{"formula": "zincblende InP", "sg": "F-43m, no. 216", "xc": "DFT-PBE", "Poisson's ratio from the Hill-averaged bulk and shear moduli": 0.277, "H_V (empirical estimate) [GPa]": 4.678, "v_L (polycrystal) [km/s]": 4.694, "transverse sound velocity v_t of the polycrystalline aggregate [km/s]": 2.606, "θ_D from the mean sound velocity [K]": 289.7, "expt.": "Poisson's ratio 0.369 (zincblende, single crystal, 300 K, stress and transverse strain within {111} plane, from measured elastic constants, ultrasonic wave velocities), microindentation hardness 430 kgf/mm², or 4.22 GPa (zinc blende, 20 g load, PMT-3 microhardness tester), longitudinal speed of sound 5.13 km/s (zincblende, 300 K), transverse speed of sound 3.1 km/s (zincblende, 300 K), Debye temperature 321 K"}
{"formula": "SnSiO4", "sg": "Cmmm", "xc": "DFT-PBEsol", "directional harmonic mean hole mass ⟨1/m_h*⟩⁻¹ [m0]": 1.321}
{"formula": "zirconium cadmium tin carbide (Zr4CdSnC2)", "sg": "P-6m2, no. 187", "xc": "SevenNet-l3i5 (machine-learned potential)", "Hill-averaged shear modulus G_H [GPa]": 48.33, "VRH Young's modulus [GPa]": 125.8, "elastic stiffness c11 [GPa]": 181.8, "elastic stiffness c12 [GPa]": 79.82, "elastic stiffness c13 [GPa]": 67.08, "elastic stiffness c33 [GPa]": 162.4}
{"formula": "Ba2TiMoO6", "sg": "Fm-3m", "xc": "vdW-DF2", "formation energy per atom [eV atom⁻¹]": -3.16}
{"formula": "calcium titanium iron oxide (Ca2TiFeO6)", "sg": "P4/mmm, no. 123", "xc": "PET-OMat-S (machine-learned potential)", "Hill-averaged shear modulus G_H [GPa]": 90.00, "VRH Young's modulus [GPa]": 225.7, "elastic stiffness c11 [GPa]": 292.0, "elastic stiffness c12 [GPa]": 91.76, "elastic stiffness c13 [GPa]": 87.07, "elastic stiffness c33 [GPa]": 260.5}
{"formula": "cadmium mercury selenide (CdHg3Se4)", "sg": "P-43m, no. 215", "case": "-0.5% biaxial strain in the (001) plane", "xc": "PET-MAD-S 1.6 (machine-learned potential)", "E_strain [meV/atom]": 0.127, "average in-plane stress (tensile positive) [GPa]": -0.157}
{"formula": "gallium lutetium aluminum oxide (Ga2LuAlO6)", "sg": "R3, no. 146", "case": "-1% uniaxial strain along [0001]", "xc": "DFT-r2SCAN", "conduction-band effective mass [m0]": 0.32}
{"formula": "L12 Pt3In", "xc": "DFT-PBEsol", "formation energy per atom [eV atom⁻¹]": -0.37}
{"formula": "Mg-Li-Au compound Mg3Li2Au", "sg": "P-3m1, no. 164", "case": "+1.5% biaxial strain in the (10-10) plane", "xc": "LAK", "density of states N(E) averaged over approximately E_F ± 0.2 eV [states/eV per atom]": 0.311}
{"formula": "cadmium magnesium nitride (CdMg2N2)", "sg": "P-3m1, no. 164", "xc": "PET-OMat-S (machine-learned potential)", "volume per atom [Å3/atom]": 13.0}
{"formula": "SrCd2As2", "sg": "P-3m1", "case": "+3% uniaxial strain along [1-100], other dimensions held", "xc": "optB88-vdW", "remark": "doubtful: the differences between the cells may be largely numerical noise or rounding; without LO-TO splitting", "top zone-centre optical mode [cm⁻¹]": 159}
{"formula": "barium silicide (BaSi)", "sg": "Cmcm, no. 63", "xc": "DFT-PBE", "remark": "doubtful", "avg. Fermi velocity v_F [10⁵ m/s]": 3.090}